HSE12s predicts that NiAgCu2 in P2/m (+2% biaxial strain in the (100) plane) has a calculated E_gap of 0.00 eV.
rVV10 predicts that monoclinic Hg2PdIn2Cl8 in C2/m (remark: without LO-TO splitting) has an ω_max(Γ) of 320 cm⁻¹.
PBEsol+DMFT predicts that Co3IrNi2 in P2/m has a maximum PM-phase persistent d-shell moment of 0.890 μB, an instantaneous d-shell moment (maximum over sites) of 1.654 μB and a mass enhancement m*/m of 2.191.
WC gives tetragonal HgNiPtTi in I-4m2 a volume of 14.9 Å³ per atom.
HSE06 hybrid DFT gives monoclinic Pd4Co3Fe2 in C2/m (remark: doubtful: it includes the strain energy of another functional's geometry) a formation energy from the elements of -0.27 eV per atom.
GAM gives monoclinic Zn2Cu4SiGeSe6Te2 in Pm (+5.4% shear deformation between [010] and [100]) (remark: doubtful: the gap is so narrow that the bands may be crossed or inverted) a calculated E_gap of 0.09 eV.
DFT (PBEsol) predicts that tetragonal Ni2PtFeMn2 in P4mm (remark: doubtful) has a magnetocrystalline anisotropy energy (positive for an easy axis) of 0.414 meV atom⁻¹ and a magnetocrystalline anisotropy energy per unit volume (positive values favor an easy axis) of 5.373 MJ/m³.
PBEsol+DMFT gives trigonal MoCsSO6 in P312 a maximum PM-phase persistent d-shell moment of 0.856 μB and an instantaneous d-shell moment (maximum over sites) of 1.654 μB.
r2SCAN meta-GGA predicts that monoclinic Ag8CaSr3 in C2 (under 2 GPa) has an electronic DOS in a window of about ±0.4 eV centered on the Fermi energy of 0.368 states/eV per atom.
vdW-DF-C09 predicts that cubic Ta2Bi2O7 in Fd-3m has a calculated E_gap of 0.00 eV.
r2SCAN meta-GGA predicts that rhombohedral Al3CuIr3 in R3m ((10-10)-plane biaxial strain: -1.2%) has a volume of 13.9 Å³ per atom.
DFT-LDA gives Ti4InPbN2 in P-6m2 (-3.6% biaxial strain in the (0001) plane) an electronic DOS in a window of about ±0.2 eV centered on the Fermi energy of 0.568 states/eV per atom.